## Cu₂MgSiS₂TeSe (P1, no. 1)
hybrid DFT (HSE06) results
remark: doubtful: it includes the strain energy of another functional's geometry
energy of mixing from MgCu2SiS2Se2 and MgCu2SiS2Te2 in the C2 structure: 6.635 meV/atom